First-principles data

PET-OMat-S (machine-learned potential) predicts that neutral molybdenum on the tellurium site (Mo_{Te}) in a sheet of MoTe2 (Mo-rich limit, 36-atom supercell) has a defect formation enthalpy ΔHf of 3.73 eV.
revTPSS predicts that a neutral germanium interstitial (Ge_{i}) in ordered Ge0.375Si0.625 in P3m1 (Ge-rich limit, 32-atom supercell) (remark: doubtful: it includes the strain energy of another functional's geometry) has a defect formation enthalpy ΔHf of 2.59 eV.
PET-OMAD-S (machine-learned potential) gives a neutral Mo-on-Nb antisite in NbMoS2Se2 in P-6m2 (24-atom cell, from the pure elements) (remark: doubtful: it includes the strain energy of another functional's geometry) a defect formation enthalpy ΔHf of 0.45 eV.
r²SCAN predicts that a neutral gallium vacancy (V_{Ga}) (site 1 of 2) in Sc3InGa2N6 in P3m1 (relative to the pure elements, supercell of 48 atoms) has a defect formation enthalpy ΔHf of 5.79 eV.